First-principles data

| Compound | Case | Functional | Remark | Result |
|---|---|---|---|---|
| In interstitial near the amorphous Al2O3/amorphous InGa3Zn2O8 interface | on the amorphous InGa3Zn2O8 side of interface 1 at 1.7 Å, 5 O neighbours in the +3 state and 3 O + 1 Zn in the +1 state | TASK | one site in one model; the glass itself may hold the carrier; includes a wider rearrangement of the stack; not converged with the cell's size; the same calculation in HSE06 missed its lab check | Fermi level above the amorphous InGa3Zn2O8 VBM at which charge states +3 and +1 have equal formation energy 2.35 eV |
| gallium substituting for hafnium near the interface of amorphous HfO2 on amorphous InGa3Zn2O8 | interface 2, depth 5.8 Å into a-HfO2, 7 oxygen neighbors | DFT-r2SCAN | one site in one model; a metastable level in HSE06; the glass itself may hold the carrier; involves a charge at which the stack's own anions bond to each other; the same calculation in HSE06 missed its lab check | Fermi level above the amorphous InGa3Zn2O8 VBM at which charge states +1 and 0 have equal formation energy 0.74 eV |